{"compound": "Ti2Ir3Pt3B2", "space_group": "P4mm, tetragonal", "system": "under 12 GPa pressure", "method": "PBE", "volume change [%]": -5.669}